First-principles data

At the TASK level, O-site N with added H close to the a-SiO₂/a-InGaZnO₄ interface (d_int = 1.3 Å (in a-InGaZnO₄, from interface #1)) (remark: one site in one model; one charge is only metastable; the glass itself may hold the carrier; the passivant doesn't stay bonded at the defect; includes a wider rearrangement of the stack; an unsure charge correction; its depth differs with its charge; the same calculation in HSE06 missed its lab check) shows a transition level above valence band of amorphous InGaZnO4 (+3/+2) of -0.02 eV.
At the HISS level, missing O atom with Cl added, near the boundary of amorphous HfO₂ on amorphous InGaZnO₄ (d_int = 5.7 Å (in a-HfO₂, from interface #1)) (remark: one site in one model; the passivant doesn't stay bonded at the defect; includes a wider rearrangement of the stack; its depth differs with its charge; the same calculation in HSE06 missed its lab check) shows a transition level above valence band of amorphous InGaZnO4 (+3/+1) of 2.12 eV.
According to TASK, an O vacancy with added Se near the interface of amorphous Al2O3 on amorphous InGaZnO4 (0.2 Å into the amorphous InGaZnO4 from interface 1) (remark: one site in one model; a metastable level in HSE06; the glass itself may hold the carrier; the passivant doesn't stay bonded at the defect; includes a wider rearrangement of the stack; an unsure charge correction; its depth differs with its charge; the same calculation in HSE06 missed its lab check) has a transition level above valence band of amorphous InGaZnO4 (+6/+5) of 0.61 eV, a transition level above valence band of amorphous InGaZnO4 (+4/+3) of 1.73 eV and a transition level above valence band of amorphous InGaZnO4 (+3/+2) of 0.85 eV.